{"formula": "SiO2 film on the Si(001) substrate in model 3", "case": "Si dangling bond (backed by three Si) with added F (charge 0; 0.1 Å into the Si from the interface; nearest its centre are F at 0.8 Å, Si at 0.8 Å and Si at 2.7 Å) in a stack", "xc": "PBEsol on HSE06 geometries", "remark": "atoms' shifts narrowly missed their lab check; one small model of the interface", "defect-induced ΔEB(Si 2p) (initial state, averaged over 2 atoms 4.2 Å from the defect center) [eV]": 0.03, "initial-state contribution to the defect-induced Si 2p binding-energy shift of an atom 4.3 Å from the defect's center [eV]": 0.02, "initial-state contribution to the defect-induced O 1s binding-energy shift of an atom 4.5 Å from the defect's center [eV]": -0.06}